Computed values

clean Ta(110) surface, surface Ta atom (bonded to 10 Ta, and to 2 Cl of the adsorbate; 0.2 Å above the adsorbate-free surface's top heavy atom; one of 2 alike) beside the adsorbed product of the step TiCl3* → TiCl2* + Cl* (earlier: TiCl4 dissociates at its bond to Cl), coverage 0.81 × 10¹⁴ cm⁻² by PBEsol ΔSCF on r²SCAN+rVV10 geometries (remark: its lab check passed, but had no case like this; may be in another magnetic state; the product may have lower forms) -> core-level Ta 4f7/2 binding energy (from the Fermi level, calibrated to one measured line) 22.33 eV, core-level Ta 4f7/2 binding-energy shift (relative to the substrate's own line) 0.77 eV
α-cristobalite SiO2(101) with 4.9 single silanols per nm², reaction O-Ge(OEt)3* + Te(SiMe3)2 → O-Ge(OEt)2(Te(SiMe3))* + SiMe3(OEt) (ligand swap with a co-reactant; following O-H* + Ge(OEt)4 → O-Ge(OEt)3* + EtOH; the grafted Ge is bonded to one O of the surface), 1.63 nm² cell by HSE06-D3(BJ)//r²SCAN+rVV10 (remark: not checked against measurements) -> activation barrier (from the adsorbed state) 1.55 eV, transition-state energy (relative to the separated reactants) 0.76 eV, reverse barrier (from the adsorbed products) 2.24 eV, overall barrier (largest rise from any state to a later one, desorption included) 1.55 eV